Q: What does r²SCAN give for the V$_{C}^{×}$ defect in C$_{3}$Ti$_{2}$Zr (space group P$\bar{3}$m1, #164)?
A: The change of the net moment by a vacancy is 0.00 μB.

Task: estimate the r²SCAN result for the V$_{Te}^{×}$ defect in Cd$_{2}$Hg$_{2}$MgTe$_{5}$ (space group C2, #5).
Answer: change of the net moment by a vacancy 0.00 μB

Q: What does r²SCAN give for the V$_{Ca}^{×}$ defect in Ag$_{2}$CaLi$_{2}$ (space group P4/mmm, #123)?
A: The change of the net moment by a vacancy is 0.00 μB.

Q: What does r2SCAN+rVV10 give for a neutral Se vacancy in HfSe5 (space group Cmcm)?
A: The change of the net moment by a vacancy is 0.00 μB.

Q: What does r²SCAN give for the V$_{O}^{×}$ defect in Al$_{10}$O$_{16}$Zn (space group Cm, #8)?
A: The change of the net moment by a vacancy is 0.00 μB.

Q: What does r²SCAN give for a neutral N vacancy in ZnTi6N4 (space group Cmcm)?
A: The change of the net moment by a vacancy is 0.00 μB.

Q: What does r2SCAN+D4 give for the V$_{Te}^{×}$ defect in BiTe$_{3}$Tm (space group R3m, #160) (remark: 4f moments left out)?
A: The change of the net moment by a vacancy is 0.00 μB.

Task: estimate the r²SCAN result for the V$_{Sn}^{×}$ defect in ilmenite-type O$_{3}$SnZn.
Answer: change of the net moment by a vacancy 0.00 μB

Q: What does r²SCAN give for the V$_{Cu}^{×}$ defect in CuP$_{2}$ (space group P2$_{1}$/c, #14)?
A: The change of the net moment by a vacancy is 0.00 μB.

Q: What does r2SCAN+rVV10 give for the V$_{Sb}^{×}$ defect in paracostibite (CoSSb)?
A: The change of the net moment by a vacancy is 1.03 μB.

Q: What does r²SCAN give for a neutral Pd vacancy in D024 ZrPd3 (space group P63/mmc)?
A: The change of the net moment by a vacancy is 0.00 μB.

Q: What does HSE06 give for the V$_{O}^{×}$ defect in GeLi$_{2}$O$_{6}$Te (space group R3, #146)?
A: The change of the net moment by a vacancy is 0.00 μB.

Q: What does r²SCAN give for the V$_{Fe}^{×}$ defect in Fe$_{2}$MnSn$_{3}$ (space group Cmmm, #65)?
A: The change of the net moment by a vacancy is -1.72 μB.

Q: What does r2SCAN+rVV10 give for the V$_{Au}^{×}$ defect in Au$_{3}$HfTe$_{4}$ (space group P$\bar{4}$3m, #215)?
A: The change of the net moment by a vacancy is 0.00 μB.

Q: What does r²SCAN give for the V$_{C}^{×}$ defect in C$_{2}$TaZr$_{2}$ (space group C2/c, #15)?
A: The change of the net moment by a vacancy is 0.00 μB.

Q: What does r²SCAN give for the V$_{O}^{×}$ defect in Ba$_{2}$O$_{5}$Sc$_{2}$ (space group Ima2, #46)?
A: The change of the net moment by a vacancy is 0.00 μB.

Task: estimate the r²SCAN result for the V$_{O}^{×}$ defect in tapiolite-(Mn) (MnO$_{6}$Ta$_{2}$).
Answer: change of the net moment by a vacancy 0.00 μB

Task: estimate the r²SCAN result for the V$_{O}^{×}$ defect in Ga$_{3}$O$_{14}$Si$_{2}$Sr$_{3}$Ta (space group P321, #150).
Answer: change of the net moment by a vacancy 0.00 μB

Task: estimate the r²SCAN result for the V$_{Hf}^{×}$ defect in HfPtSi (space group Pnma, #62).
Answer: change of the net moment by a vacancy 0.00 μB

Q: What does r²SCAN give for the V$_{Co}^{×}$ defect in Al$_{19}$Co$_{6}$ (space group C2/m, #12)?
A: The change of the net moment by a vacancy is 0.00 μB.

Task: estimate the r²SCAN result for the V$_{N}^{×}$ defect in HfMg$_{4}$N$_{4}$ (space group Cmcm, #63) (remark: unsure).
Answer: change of the net moment by a vacancy 0.00 μB

Task: estimate the r2SCAN+rVV10 result for a neutral Te vacancy in CaY2Te3 (space group P-3m1).
Answer: change of the net moment by a vacancy 0.00 μB

Task: estimate the r²SCAN result for the V$_{Ga}^{×}$ defect in AsGa.
Answer: change of the net moment by a vacancy 0.00 μB

Q: What does r²SCAN give for a neutral C vacancy in Hf2Ta2NbC5 (space group R3m)?
A: The change of the net moment by a vacancy is 0.00 μB.